Computed values

Formula; Symmetry; Case; Theory; Remark; Result
Bi24PdTe23Se24; P1; (10-1) surface; r2SCAN+rVV10; -; surface energy 0.36 J/m²
CaLa2PtO6; P21/c; -; r2SCAN+rVV10; -; "shear modulus G 59 GPa; E 157 GPa"
W15PtC16; Fmm2; -; r2SCAN meta-GGA; -; ΔE_f -0.06 eV per atom
rock-salt yttrium monotelluride; -; -; r2SCAN+rVV10; -; "shear modulus G 27 GPa; E 71 GPa"
BiRuO5; P1; -; r2SCAN meta-GGA; -; "D_calc 5.51 g/cm³; E_compound − E_competing phases 127 meV/atom; cohesive energy 4.16 eV per atom"
Ag2MgSiSe3S(230); Pc; -; r2SCAN meta-GGA; perhaps lowered by a distortion; surface energy 0.33 J/m²
Mn3Co4Ga(001); I4/mmm; -; r2SCAN meta-GGA; -; "E_ads of CO (r2SCAN) -2.25 eV; C adsorption energy (r2SCAN) 1.00 eV; ΔE(C*) − ΔE(CO*) computed with r2SCAN 3.24 eV"
CaPdCu; Pnma; -; r2SCAN+rVV10; -; ΔE_f -0.39 eV per atom
spinel magnesium thiochromite; -; -; r2SCAN+rVV10; -; bulk modulus B 91 GPa
rubidium cyanamide; C2/m; -; r2SCAN meta-GGA; -; net magnetization 0.00 Bohr magnetons per atom
CsLuHgTe3; Cmcm; -; HSE06 hybrid DFT; -; calculated band-gap energy 1.67 eV
LuAg16In7B8S32(110); I-4; -; r2SCAN meta-GGA; -; surface energy 0.37 J/m²
Ag2SiTe2Se; Imm2; -; r2SCAN+rVV10; -; volume 27.8 A^3/atom
lanthanum lutetium oxide; Pnma; -; the study of doping limits (r2SCAN, against HSE06's band edges); -; "n-type doping limit below the conduction band minimum 1.07 eV; p-type Fermi level limit above E_v 0.67 eV"
DyBiTe3; R3m; -; HSE06+D3; -; volume 31.9 A^3/atom
distrontium rhodate; I4/mmm; -; r2SCAN meta-GGA; the magnetic order is undecided; net magnetization 0.16 Bohr magnetons per atom
cubic antiperovskite Ca3SbN; -; V(N)^0 defect, under nitrogen-rich conditions; r2SCAN meta-GGA; -; E_form 3.21 eV
gamma-dinickel orthosilicate; -; element: O, face: (1 0 0); r2SCAN+U; -; surface oxygen vacancy formation energy 3.57 eV
Zn2VO4; Imma; -; r2SCAN+U; -; "shear modulus G 63 GPa; E 168 GPa"
La7ErNb24O72; P1; -; r2SCAN meta-GGA; -; volume 13.9 A^3/atom
CaCu3Ir4O12(211); Im-3; -; r2SCAN meta-GGA; -; surface energy 1.54 J/m²
BiIn4Te3; I4/mmm; temperature: 1200; PET-MAD, by classical dynamics at 300 K; -; coefficient of linear thermal expansion (CLTE) at 300 K from MD simulations using a universal machine-learning potential 22.1 10⁻⁶/K
Sc2TiO5; Cmc21; (110) surface; G₀W₀@r2SCAN, with the vacuum from r2SCAN; -; "one-shot GW electron affinity at the most stable facet 2.21 eV; ionisation potential of the most stable crystal face from one-shot GW 7.73 eV"
CdZn4Se5(101); I-4m2; -; r2SCAN+rVV10; -; surface energy 0.61 J/m²